First-principles data

Task: estimate the r2SCAN+rVV10 with HSE06 band edges result for the tetragonal ZnGeP2 (101)/rhombohedral BaTiO3 (11-20) heterojunction.
Answer: ΔEv (film relative to the substrate) 2.67 eV and ΔEc (film relative to the substrate) 0.87 eV

Task: estimate the r²SCAN result for BexSr1−xO (x = 0.7) on a GaN substrate (remark: a learned potential made the glass).
Answer: insulator density 3.394 g/cc and ε_inf (insulator) 2.820

Task: estimate the r2SCAN+rVV10 result for P63/mmc AuSn(0001) on Immm CsO(010).
Answer: smallest cross-interface atomic separation 2.22 Å and dipole-induced potential shift at the interface 2.32 eV

Q: What does r²SCAN give for the AlN (10-10)–NiSb2 interface?
A: The interfacial energy γ is 2.20 J m⁻².

Q: What does r2SCAN+rVV10 give for cubic K2PtCl6 (110) on a cubic TiCoSb (110) substrate?
A: The work of separation per unit area is 1.81 J m⁻², the smallest cross-interface atomic separation is 2.26 Å and the dipole-induced potential shift at the interface is 0.94 eV.

Task: estimate the r2SCAN+rVV10 result for tetragonal LaOCl (001) on a cubic VN (100) substrate (remark: an idealized interface; this method failed its lab check).
Answer: clamped-ion inverse interface capacitance 2.0 m²/F and frozen-ion interfacial contribution to the equivalent oxide thickness 0.7 Å

Q: What does r2SCAN+rVV10 with dielectric-dependent hybrid r2SCAN band edges give for the chalcopyrite CuInTe2 (001)/γ-AgI (100) heterojunction, fit 2 (remark: not checked against measurements)?
A: The ΔEv (film relative to the substrate) is 1.04 eV and the ΔEc (film relative to the substrate) is -1.15 eV.

Task: estimate the r²SCAN result for Ti2Y2O7 on a Si substrate (remark: a learned potential made the glass; this method failed its lab check).
Answer: insulator density 4.333 g/cc and ε_inf (insulator) 4.188

Q: What does HSE give for sulfur replacing germanium at the interface between NiGe(101) and Ge(111) (1.79×10¹⁴ per cm²) (remark: an idealized interface; the same calculation in r2SCAN failed its lab check)?
A: The interfacial segregation energy (Ge bulk reference) is -3.01 eV, the energy of segregation to the interface from within NiGe is -1.68 eV and the E(impurity in NiGe) − E(impurity in Ge) is -1.33 eV.

Q: What does r2SCAN+rVV10 with HSE06 band edges give for Pnma Sb2S3(101) on I41/amd In2S3(001)?
A: The ΔEv (film relative to the substrate) is 0.43 eV and the ΔEc (film relative to the substrate) is 0.28 eV.

Task: estimate the r²SCAN result for the Re3Mn/Al2O3 interface (remark: a learned potential made the glass).
Answer: work function of the metal surface exposed by separating the interface 4.422 eV and unrelaxed work of adhesion 2.237 J m⁻²

Task: estimate the r2SCAN+rVV10 result for I4/mmm Pt2Si(101) on I-42d CuBS2(110) (remark: this method failed a lab check: work of separation).
Answer: work of separation per unit area 0.90 J m⁻²

Task: estimate the r2SCAN+rVV10 result for hexagonal InGaO3 (11-20) on a pyrite-type PtAs2 (100) substrate.
Answer: work of separation per unit area 1.50 J m⁻², smallest cross-interface atomic separation 1.77 Å and dipole-induced potential shift at the interface -1.06 eV

Q: What does r2SCAN+rVV10 give for bcc Cs (110) on a rhombohedral SrCN2 (01-12) substrate (remark: this method failed a lab check: work of separation)?
A: The work of separation per unit area is 0.26 J m⁻².

Task: estimate the HSE06 + spin-orbit coupling result for the In0.3125Al0.6875P0.875Sb0.125/InxGa1−xP (x = 0.375) interface, (001) orientation, at the in-plane lattice constant of GaAs.
Answer: ΔEc (second layer relative to the first layer) 0.135 eV, ΔEv (first layer relative to the second layer) 0.047 eV, calculated energy gap of the first layer 1.769 eV and calculated energy gap of the second layer 1.951 eV

Q: What does dielectric-dependent PBE0 give for Sr0.7Ti0.3O1.3 on a 3C-SiC substrate (remark: a learned potential made the glass; this method failed its lab check)?
A: The calculated band-gap energy of the gate insulator is 5.456 eV.

Task: estimate the r2SCAN with HSE06 band edges result for the GaSb (001)–YGa2 interface (remark: this method failed its lab check).
Answer: Schottky barrier height for electrons 0.18 eV and Schottky barrier height for holes 0.36 eV

Q: What does r2SCAN+rVV10 with HSE06 band edges give for P63/mmc Ti2AlC(0001) on Pnma NdScO3(100) (remark: this method failed a lab check: a barrier's change between two metals on one substrate; 4f levels left out)?
A: The Schottky barrier height for electrons is 1.29 eV and the Schottky barrier height for holes is 4.83 eV.

Q: What does HSE give for I-42d CuGaSe2(101) on I-42d CuInS2(101), fit 2 (remark: not checked against measurements)?
A: The ΔEv (film relative to the substrate) is 0.21 eV and the ΔEc (film relative to the substrate) is 0.40 eV.

Task: estimate the r2SCAN+rVV10 with HSE06 band edges result for Bi2Te2S/PtO2 bilayer (remark: this method failed a lab check: barrier for holes).
Answer: ΔEv (bottom layer relative to the top layer) -2.255 eV

Task: estimate the r2SCAN+rVV10 with HSE06 band edges result for the tetragonal NbO2 (100)/hexagonal MoSe2 (0001) heterojunction.
Answer: ΔEv (film relative to the substrate) 0.11 eV and ΔEc (film relative to the substrate) 0.22 eV

Q: What does r2SCAN+rVV10 give for a Sb (0001) coating on Sn-ended Ti2SnC (0001)?
A: The interface separation energy is 0.64 J m⁻², the contact angle is 0 degrees and the interfacial spacing d is 2.90 Å.

Q: What does HSE give for silicon replacing germanium at the interface between NiGe(101) and Ge(111) (1.79×10¹⁴ per cm²) (remark: a coarse k-mesh; an idealized interface; the same calculation in r2SCAN failed its lab check)?
A: The change in n-type Schottky barrier height (doped − undoped) is 0.01 eV.

Q: What does r2SCAN with hybrid band edges give for amorphous Al0.6P0.4O1.9 on GaN (remark: a learned potential made the glass; this method failed a lab check: barrier for electrons)?
A: The ΔEc (insulator relative to the semiconductor) is 3.826 eV.

Q: What does r2SCAN+rVV10 with HSE06 band edges give for the hexagonal CdSe (10-10)/SiC (110) [F-43m] heterojunction?
A: The ΔEv (film relative to the substrate) is 0.82 eV and the ΔEc (film relative to the substrate) is 0.05 eV.

Task: estimate the r2SCAN+rVV10 with dielectric-dependent hybrid r2SCAN band edges result for the zinc-blende AlSb (110)/zinc-blende ZnTe (110) heterojunction.
Answer: ΔEv (film relative to the substrate) 0.56 eV

Q: What does r2SCAN+rVV10 with HSE06 band edges give for the cubic KBr (100)/orthorhombic SrGd2O4 (001) heterojunction (remark: 4f levels left out)?
A: The ΔEv (film relative to the substrate) is -0.81 eV and the ΔEc (film relative to the substrate) is -0.38 eV.

Task: estimate the r2SCAN+rVV10 result for cubic La2Hf2O7 (110) on a trigonal Te (10-10) substrate.
Answer: work of separation per unit area 0.30 J m⁻², smallest cross-interface atomic separation 2.72 Å and dipole-induced potential shift at the interface -0.15 eV

Task: estimate the r2SCAN+rVV10 result for proustite Ag3AsS3 (11-20) on a hexagonal BN (0001) substrate.
Answer: work of separation per unit area 0.30 J m⁻², smallest cross-interface atomic separation 3.10 Å and dipole-induced potential shift at the interface 0.39 eV

Q: What does r2SCAN+rVV10 give for cubic HfO2 (111) on a tetragonal RbN3 (100) substrate?
A: The work of separation per unit area is 0.71 J m⁻², the smallest cross-interface atomic separation is 2.30 Å and the dipole-induced potential shift at the interface is 1.83 eV.

Q: What does r2SCAN with hybrid band edges give for Tb2O3 on a GaN substrate (remark: a learned potential made the glass; 4f levels left out)?
A: The ΔEv (semiconductor relative to the insulator) is 1.09 eV.

Q: What does r2SCAN+rVV10 with HSE06 band edges give for the trigonal Rb2PtC2 (10-10)/cubic BP (110) heterojunction?
A: The ΔEv (film relative to the substrate) is 1.21 eV and the ΔEc (film relative to the substrate) is 0.75 eV.